Computed values

With r²SCAN, we obtain for Ca2CuAl2 (Immm) a reflectance (450 nm) of 56 %, a reflectance (550 nm) of 55 %, a reflectance (633 nm) of 65 % and a reflectance (650 nm) of 66 %.
With r²SCAN, we obtain for Ca2PdPt3 (R-3m) a reflectance (450 nm) of 51 %, a reflectance (550 nm) of 56 %, a reflectance (633 nm) of 62 % and a reflectance (650 nm) of 64 %.